Simulation summary

At the r2SCAN level, Ni9SnGe2 [P4/mmm] shows an ε″ (interband, 0.5 eV) of 30, an ε″ (interband, 0.75 eV) of 56, an ε″ (interband, 1 eV) of 84, an ε″ (interband, 1.25 eV) of 72, an ε″ (interband, 1.5 eV) of 52 and an ε″ (interband, 2 eV) of 23.